Calculated properties

## gaseous Co(CO)2(NO)(NCMe)⁺, doublet, cation of: (acetonitrile)dicarbonyl(nitrosyl)cobalt
ωB97X-D3(BJ) results
maximum bond angle θ(C-Co-N): 109 degrees
angle subtended at Co by two N atoms: 136 degrees